First-principles data

When bis(cyclopentadienyl)ruthenium adsorbed on ZnO(0001) (wurtzite, hydroxylated, bridging OH 5.6/nm²) (simulation cell cross-section 1.08 nm²) is calculated with optB88-vdW//r²SCAN+rVV10 (remark: not checked against measurements; the polar slab has an unscreened field), the molecular adsorption energy (negative if bound) is -0.79 eV.
When MoCl5 adsorbed on a full inhibitor layer of butanethiol (bound by BuSH → C4H9S* + ½ H2; 6.1 per nm²), less one molecule per cell, on bare W(110) (1.48 nm² cell) is calculated with optB88-vdW//r²SCAN+rVV10 (remark: not checked against measurements; it binds more strongly between the inhibitors; the adsorbed precursor is ionized, so this holds only at about one per cell; the reference layer relaxed to a lower form), the molecular adsorption energy (negative if bound) is -2.05 eV.
We ran rev-vdW-DF2//r²SCAN+rVV10 on (benzene)(1,3-cyclohexadiene)ruthenium adsorbed on TiN(111) capped by 1 ML O in the next-layer N positions, with one in three O bearing H (simulation cell cross-section 0.93 nm²) (remark: not checked against measurements) and found that its molecular adsorption energy (negative if bound) is -0.82 eV.
We ran r²SCAN+rVV10 on HfCl4 adsorbed on a full inhibitor layer of (dimethylamino)dimethyl(octyl)silane (bound by SiMe2(nOct)(NMe2) + H* → SiC10H23* + C2H7N; 2.8 per nm²) on amorphous SiO2 with 4.1 OH per nm² (1.45 nm² cell) (remark: not checked against measurements; one patch of a glass that a learned potential made; the slab has a lower form) and found that its molecular adsorption energy (negative if bound) is -0.66 eV.
We ran HSE06-D3(BJ)//r²SCAN+rVV10 on tricarbonyl(trimethylenemethane)ruthenium adsorbed on a full inhibitor layer of (dimethylamino)trimethylsilane (bound by SiMe3(NMe2) + H* → SiC3H9* + C2H7N; 3.3 per nm²), less one molecule per cell, on Si₀.₅Ge₀.₅(100) with Si-OH and Ge-H on every dimer, zigzagging between the two sides of the row (simulation cell cross-section 1.22 nm²) (remark: not checked against measurements; one random arrangement of the alloy) and found that its molecular adsorption energy (negative if bound) is -0.59 eV.
When MoO2Cl2 adsorbed on a full inhibitor layer of bis(dimethylamino)dimethylsilane (bound by SiMe2(NMe2)2 + H* → SiC4H12N* + C2H7N; 1.7 per nm²), less one molecule per cell, on OH-terminated amorphous HfO₂ (6.7 OH nm⁻²) (simulation cell cross-section 1.19 nm²) is calculated with rev-vdW-DF2//r²SCAN+rVV10 (remark: not checked against measurements; includes a rearrangement of the surface; one patch of a glass that a learned potential made), the molecular adsorption energy (negative if bound) is -1.25 eV.
We ran r²SCAN+rVV10 on MoF6 adsorbed on clean (111) surface of rhodium (simulation cell cross-section 0.99 nm²) (remark: r2SCAN+rVV10's magnetism here may be an artefact) and found that its molecular adsorption energy (negative if bound) is -1.58 eV.
When tetrakis(dimethylamido)hafnium adsorbed on a full inhibitor layer of bis(dimethylamino)dimethylsilane (bound by SiMe2(NMe2)2 + H* → SiC4H12N* + C2H7N; 2.0 per nm²) on amorphous MoO₃ slab with a surface OH density of 4.1 per nm², modeling the native oxide on molybdenum (simulation cell cross-section 1.46 nm²) is calculated with r²SCAN+rVV10 (remark: not checked against measurements; includes a rearrangement of the surface; one patch of a glass that a learned potential made), the molecular adsorption energy (negative if bound) is -1.27 eV.
We ran rev-vdW-DF2//r²SCAN+rVV10 on TiI4 adsorbed on a full inhibitor layer of aniline (bound by aniline → C6H6N* + ½ H2; 5.4 per nm²), less one molecule per cell, on clean (111) surface of copper (simulation cell cross-section 1.48 nm²) (remark: not checked against measurements) and found that its molecular adsorption energy (negative if bound) is -0.44 eV.
When MoCl5 adsorbed on a full inhibitor layer of (dimethylamino)trimethylsilane (bound by SiMe3(NMe2) → SiC5H14N* + ½ H2; 1.9 per nm²), less one molecule per cell, on clean distorted cubic-phase TaN(100) (simulation cell cross-section 1.54 nm²) is calculated with r²SCAN+rVV10 (remark: not checked against measurements; its electronic state is in doubt; the ideal slab's distortion is peculiar to this cell), the molecular adsorption energy (negative if bound) is -7.79 eV.
We ran optB88-vdW//r²SCAN+rVV10 on tricarbonyl(cycloheptatriene)molybdenum adsorbed on bare Co(0001) (0.84 nm² cell) (remark: not checked against measurements) and found that its molecular adsorption energy (negative if bound) is -2.45 eV.
We ran optB88-vdW//r²SCAN+rVV10 on HfCl4 adsorbed on a full inhibitor layer of butylphosphonic acid (bound by BuPO3H2 → PC4H10O3* + H*; 2.8 per nm²), less one molecule per cell, on wurtzite CoO(0001) with 5.7 bridging OH per nm² (a model of cobalt's native oxide) (1.40 nm² cell) (remark: not checked against measurements; includes a rearrangement of the surface; this method nearly closes the oxide's gap) and found that its molecular adsorption energy (negative if bound) is -2.98 eV.
When tetrakis(dimethylamido)hafnium adsorbed on a full inhibitor layer of butanethiol (bound by BuSH + OH* → C4H9S* + H2O; 3.8 per nm²) on disordered RuO2 layer on Ru(0001), with 3.8 OH per nm² (a model of ruthenium's native oxide) (1.57 nm² cell) is calculated with rev-vdW-DF2//r²SCAN+rVV10 (remark: not checked against measurements; includes a rearrangement of the surface; its electronic state is in doubt; one patch of a glass that a learned potential made), the molecular adsorption energy (negative if bound) is -0.73 eV.
When tetrakis(dimethylamido)hafnium adsorbed on Ru(0001), with a full layer of H in fcc hollows (1.01 nm² cell) is calculated with rev-vdW-DF2//r²SCAN+rVV10 (remark: not checked against measurements), the molecular adsorption energy (negative if bound) is -0.92 eV.
When Mo(CO)6 adsorbed on a full inhibitor layer of butyltrihydroxysilane (bound by Si(nBu)(OH)3 → SiC4H11O3* + ½ H2; 5.2 per nm²) on clean (110) surface of molybdenum (simulation cell cross-section 1.54 nm²) is calculated with rev-vdW-DF2//r²SCAN+rVV10 (remark: not checked against measurements; the reference layer relaxed to a lower form), the molecular adsorption energy (negative if bound) is -0.33 eV.
When (cyclopentadienyl)indium adsorbed on a full inhibitor layer of (dimethylamino)trimethylsilane (bound by SiMe3(NMe2) + H* → SiC3H9* + C2H7N; 2.7 per nm²) on OH-terminated amorphous Al₂O₃ (7.2 OH nm⁻²) (simulation cell cross-section 1.11 nm²) is calculated with rev-vdW-DF2//r²SCAN+rVV10 (remark: not checked against measurements; one patch of a glass that a learned potential made; the slab has a lower form), the molecular adsorption energy (negative if bound) is -0.46 eV.